Simulation summary

We ran r2SCAN on HSE06 geometries on a complex of N incorporated on the O sublattice and Ga incorporated on the In sublattice in c-indium(III) oxide (charge 0, spin 1/2, on the In site with 6 O at a mean 2.19 Å, about C1 symmetry, nucleus: Ga with 4 O at 1.97 to 2.25 Å and 1 N at 2.00 Å, part of the defect, 2.0 Å from the atom with the most spin) (remark: the isotropic part lacks core polarization; in a test radical the isotropic part was over 25% off the all-electron value) and found that its isotropic hf interaction constant a of ⁶⁹Ga is -118 MHz and its Ga-69 dipolar hyperfine constant A_dip (A∥ = A_iso + 2A_dip) is -1.64 MHz.
When dissociation of adsorbed cyclo[C(CH3)N(CH3)SiH2N(CH3)] into adsorbed cyclo[C(CH3)N(CH3)SiHN(CH3)] and adsorbed H on the Ni/Si-terminated NiSi(010) slab (axis convention b < a < c) is calculated with r2SCAN+rVV10//rev-vdW-DF2 (remark: not checked against measurements), the ΔE_rxn (species adsorbed separately) is -0.37 eV.
When a Ga atom (bonded to 4 O; 3.31 Å from the defect) at interstitial H (charge -1; as H on metal; nearest metals Ga at 1.7 Å, Zn at 1.7 Å, Ga at 3.0 Å, Ga at 3.1 Å and Ga at 3.2 Å) in amorphous Ga-Zn oxide (Ga:Zn = 5:1) is calculated with DFT-r2SCAN (remark: not checked against measurements; a learned potential made the glass; usually not the lowest form at this charge; includes a lasting rearrangement of the glass; without the cell's charged background, about 0.2 eV higher per unit of positive charge; with the core hole its sign may differ), the initial-state Ga 1s binding energy relative to the average for gallium in the defect-free film is -0.07 eV and the initial-state contribution to the Ga 1s binding energy shift, referenced to the same atom with no defect present is -0.25 eV.
We ran DD-PBE0 on HSE06 geometries on a complex of Hf incorporated on the Zr sublattice and Ge incorporated on the Zr sublattice in monoclinic zirconium dioxide (space group P21/c, no. 14) (charge +1, spin 1/2, about C1 symmetry, nucleus: Ge with 6 O at 1.85 to 2.15 Å, part of the defect, 2.88 Å from the atom with the most spin) (remark: the isotropic part lacks core polarization) and found that its isotropic hyperfine coupling A_iso of the ⁷³Ge nucleus is -0.46 MHz and its b(⁷³Ge) (hyperfine tensor with A∥ = a + 2b) is -0.10 MHz.